Calculated properties

Crystal; Case; Method; Remark; W 4f7/2 BE (vs. EF, one-point calibration to experiment) [eV]; W 4f7/2 binding energy shift relative to the substrate peak [eV]; Initial-state contribution to the W 4f7/2 core-level shift relative to the substrate peak [eV]; Core-hole screening contribution to the W 4f7/2 BE shift relative to the substrate signal [eV]
W(110)-(2×1) with 0.5 ML of O in threefold hollow sites; "surface W atom (bonded to 2 O and 10 W, and to S of the adsorbate; 1.2 Å below the adsorbate-free surface's top heavy atom) beside the adsorbed product of the step H2S → SH* + H* (H2S dissociates at a bond to H), adsorption density 0.88 nm⁻²"; r2SCAN ΔSCF on r2SCAN+rVV10 geometries; "its lab check passed, but had no case like this; the product may have lower forms"; 31.77; 0.38; 0.50; -0.12